First-principles data

Q: What does r2SCAN give for BaSrTiO<sub>4</sub> (space group I4mm)?
A: The theoretical lowest direct bandgap is 2.508 eV.